HfCp2Me2 adsorbed on dried amorphous SiO2, with strained, exposed Si and 1.4 free OH per nm² (coverage 0.69 per nm², intact) was studied in RPBE-D3//r2SCAN+rVV10 (remark: the same calculation in r2SCAN+rVV10 missed its lab check; one small patch, and a learned potential made the glass; the surface is metastable, as it has a lower form; at best metastable, as a reacted form is lower in r2SCAN+rVV10), where its ΔE_ads (negative means binding) equals -1.23 eV.
Within r2SCAN+rVV10, the TMCS/Ti(0001) adsorption system with a bare substrate surface (intact molecule, surface coverage 0.84 nm^-2) (remark: this method missed its lab check; the slab's magnetism is unchecked; the slab's magnetism is probably much exaggerated; at best metastable, as a reacted form is lower in r2SCAN+rVV10) is found to have a ΔE_ads (negative means binding) of -0.53 eV.